Calculated properties

1. clean Mo(110) surface versus an a-SiO2 surface with 4.1 OH groups per nm², initial uptake of MoO2Cl2 after the inhibitor (diethylamino)trimethylsilane (100 Pa; a full layer wherever it stays), precursor pressure at the surface 10 Pa: transition-state theory on r²SCAN+rVV10 (no better than guessing on published processes) (remark: this method missed its lab check on sticking probabilities; first steps on ideal surfaces, not a film's selectivity; one patch of a glass that a learned potential made; the slab has a lower form; this approach missed its lab check on selectivity; uptake on Mo(110) is rough) log10[uptake rate on Mo(110) / uptake rate on SiO2] at 250 °C 11.7
2. NiSi (Pnma), Cl interstitial defect (Cl_i), Cl on the Si site with the host atom pushed off it, p(Cl2) = 1 bar, assuming no compound formation: RPBE on rescaled r²SCAN geometries (remark: not checked against measurements; the small cell strains the interstitial, raising its energy) log₁₀ solubility of Cl (Cl/host atomic ratio) at 100 °C -66.8, log₁₀ solubility of Cl (Cl/host atomic ratio) at 400 °C -39.0, log₁₀ solubility of Cl (Cl/host atomic ratio) at 800 °C -26.1
3. polar Pca2_1 Hf0.5Zr0.5O2(001) slab between the (110) faces of two molybdenum electrodes shorted together, t = 8 cation layers, ordered alloy, bcc Mo strained to film, monodomain, abrupt interfaces, P = 0 for cubic fluorite, +1/2 H per outermost cation at top interface, P down (away from top): RPBE on r²SCAN+rVV10 geometries (remark: not checked against measurements; includes any change in the interface's reconstruction) energy change from the stoichiometric interface (relative to H2 at 0 K, uncorrected) -0.15 eV per H added
4. AlN (P63mc), wurtzite, (11-20)[0001] shear, all other stress components relaxed: RPBE (remark: past the first instability in r2SCAN) shear stress (true) at 28% applied shear strain 25.6 GPa, shear stress (true) at 29.2% applied shear strain 25.6 GPa, shear stress (true) at 31.5% applied shear strain 25.3 GPa, shear stress (true) at 35% applied shear strain -8.29 GPa
5. gaseous SnH2(NMe2)2⁺, doublet, cation of: bis(dimethylamido)dihydridotin: ωB97X-D3(BJ) minimum Hirshfeld fragment spin population ρs among the NMe₂ ligands 0.00, highest Hirshfeld spin population of any NMe2 group 0.97
6. gaseous TeMe⁻, singlet, anion of: methyltellurium: ωB97X-D3(BJ) Te Hirshfeld charge -0.76 e, net Hirshfeld charge on the Me ligand -0.24 e
7. In-Ga-Zn oxide (amorphous, 1:1:4 metal atomic ratio), O atom (bonded to 1 In, 1 Ga and 1 Zn at 1.87 to 2.10 Å), melt-quench model no. 1, without defects: LAK on r²SCAN geometries (remark: such values missed their lab check; a learned potential made the glass) nuclear quadrupole coupling constant C_Q of ¹⁷O 5.07 MHz
8. amorphous SiO2 with a surface OH density of 4.1 nm⁻², band of the O-H stretch of OH bonded to Si (2 modes per cell) at the reacting site before the step O-H* + Hf(NEtMe)4 → O-Hf(NEtMe)3* + HNEtMe, 1.5 nm² surface cell: r²SCAN+rVV10 (remark: such values missed their lab check in r2SCAN+rVV10; one small patch, and a learned potential made the glass) ω_harm (lowest mode of the band) 3831 cm^-1, ω_harm (highest mode of the band) 3861 cm^-1, harmonic vibrational wavenumber for light polarised along the surface normal 3859 cm^-1, IR frequency in the harmonic approximation, with the E-field along the surface 3835 cm^-1
9. Ti-alloyed polar Pca2₁ Hf0.5Zr0.5O2 with Ti on 25% of cation sites, zero external stress, random alloy modelled by one Hf12Zr12Ti8O64 SQS: r²SCAN+rVV10 direction-averaged clamped-strain static permittivity 33.0, ε11^S (static, a = long axis) 25.6, static relative permittivity εr along the b axis at constant strain 37.8, εc at fixed strain (static, polar axis) 35.5
10. aqueous conversion of [Ga(HO2)3(H2O)2] (trigonal bipyramidal, singlet, ligand bound by 3 O, protonated at O ×3) to [Ga(HO2)2(H2O2)(OH)(H2O)] (trigonal bipyramidal, singlet, ligand bound by 2 O and 1 OH, protonated at O ×3 and coordinated O), balanced by liquid water; ligand, in any protonation state: peroxide: PBE0-D3(BJ)/SMD//B3LYP-D4 with no outer waters (remark: not checked against measurements) standard free energy change ΔG° at 25 °C 2.9 kJ mol⁻¹
11. Ge(111) surface with each topmost Ge atom bonded to one H atom, etch step (*Ge)3GeH + CF2(g) → (*Ge)2GeH-CF2-*Ge (CF2 inserting into the Ge-Ge back bond), cell area 1.25 nm²: rev-vdW-DF2//r²SCAN+rVV10 (remark: r2SCAN+rVV10 missed its lab check on barriers) Ea (from the adsorbed state) 0.53 eV, ETS (relative to separated reactants) 0.39 eV, reverse activation energy 1.22 eV, Ea,overall (largest value of later-state energy minus earlier-state energy) 0.53 eV
12. clean Pt(111), reaction pyridine → C5H4N* + H* (by C-H scission), surface cell area 1.07 nm²: rev-vdW-DF2//r²SCAN+rVV10 (remark: r2SCAN+rVV10 missed its lab check on barriers; its electronic state is in doubt) activation barrier relative to the adsorbed state 0.85 eV, apparent activation energy relative to the separated reactants -0.76 eV
13. SnCl4 adsorbed on Ru(0001), with a full layer of H in fcc hollows, coverage 0.99 per nm², intact: r²SCAN+rVV10 adsorbate charge state from Bader charge analysis (net charge, electron gain negative) -0.02 e, work function change upon adsorption -0.05 eV
14. amorphous InGaZnO4, O atom (neighbours Ga at 1.85 Å (which has 4 O), In at 2.10 Å (5 O), In at 2.14 Å (5 O)), defect-free, quenched sample 4, 1 eV broadening, energy scale calibrated to ZnO's measured peak: r²SCAN with a full core hole (remark: not checked against measurements; a learned potential made the glass) O K-edge absorption cross section at the 1st of 2 peaks 0.98 Mb, O K-edge XANES peak height (absolute cross section, 2nd of 2 peaks) 0.97 Mb
15. hydroxylated monoclinic HfO2(-111), with 2.3 terminal OH and 2.3 bridging OH per nm², surface Hf atom (bonded to 6 O, and to Br of the adsorbate; 1.8 Å below the adsorbate-free surface's top heavy atom) beside the adsorbed product of the step O-H* + O-HfBr3* → (O)2HfBr2* + HBr (earlier: HfBr4 binds at O-H and loses Br as HBr), coverage 0.76 per nm²: HSE06 ΔSCF on r²SCAN+rVV10 geometries (remark: its lab check passed, but had no case like this; its calibration, in a metal, may not carry over; the product may have lower forms; less sure for a transition metal in a compound) Hf 4f7/2 binding energy (referenced to the vacuum level of the adsorbate-free surface, calibrated to one measured line) 21.41 eV
16. polar o-HfO2 co-doped on the cation sublattice with Mg (6.25%) and Ta (12.5%), zero external stress, random alloy modelled by one Hf26Ta4Mg2O64 SQS: r²SCAN direction-averaged clamped-strain static permittivity 23.0, ε11^S (static, a = long axis) 20.1, static relative permittivity εr along the b axis at constant strain 25.1, εc at fixed strain (static, polar axis) 23.8
17. SnO2 (P42/mnm) with Cl on 2.08% of the O sites (1.1×10²¹ cm⁻³), periodic array of neutral dopants, at the undoped r2SCAN lattice, site symmetry mm2, no spin-orbit coupling: HSE06 on r²SCAN geometries (remark: not checked against measurements; another form is close in energy, and other methods may prefer it) Fermi energy above the conduction band edge for jellium doping of the pure host to the same electron density 1.356 eV
18. Sn_ad on free-standing ML 2H-MoTe2: rev-vdW-DF2 (remark: not checked against measurements) binding energy of the free neutral atom to the sheet (positive if bound) 1.18 eV
19. reaction PtBr3⁺(g) → PtBr2(g) + Br⁺(g): ωB97M-V//ωB97X-D3(BJ) (remark: not checked against measurements) ΔE of dissociation at 0 K 3.36 eV
20. gas-phase reaction MgCp(OMe) → MgCp + OMe: a collision-limit estimate on ωB97M-V//PBE0-D3(BJ) (remark: not checked against measurements) upper bound on log10(k∞/s⁻¹) at 200 °C -25.6, upper bound on log10(k∞/s⁻¹) at 300 °C -17.9, upper bound on log10(k∞/s⁻¹) at 400 °C -12.5
21. GaN(0001)-(2×2)-Ga_ad, clean surface, reaction N2H4(g) → N2H3* + H* (dissociative adsorption; N2H3 goes to the Ga rest atom and H to the Ga adatom) at an adatom and the nearest rest atom (bare Ga and bare Ga), 1.05 nm² supercell: r²SCAN+rVV10 (remark: not checked against measurements) E_ads of the unreacted molecule (negative = bound) -1.91 eV, E_rxn (product vs. separated reactants) -1.39 eV
22. polar orthorhombic (Pca21) ZrO2 with In on 6.25% of the cation sites and Ta on 6.25% of the cation sites, stress-free, one quasi-random Zr28In2Ta2O64 cell: GGA-PBEsol (remark: not checked against measurements) B_VRH 200 GPa, Hill-averaged shear modulus 100 GPa
23. oxygen vacancy in TaN(001)/a-SiO2/TaN(001) stack with 4.0 extra O atoms per nm², interface #2, 8.0 Å from the electrode's outermost atomic layer, in amorphous SiO2, CN = 2 (Si), 8.0×10¹³/cm²: LAK (remark: one site in one model; not checked against measurements) defect formation energy at the electrode Fermi level, referenced to O2 molecules 5.44 eV, relocation energy of oxygen from this site to the nearest interface (negative if favorable) 1.60 eV
24. initially bare MgO(100), after adsorbing 2.8 HBr per nm², 1.41 nm² cell: r²SCAN+rVV10 (remark: a rebuilt layer, which a real surface needn't reach; from a provisional projection) H-O ICOHP (avg.), added H attached to 1 O -9.24 eV, ICOBI bond index of the H–O bonds, averaged over added H with O coordination number 1 0.73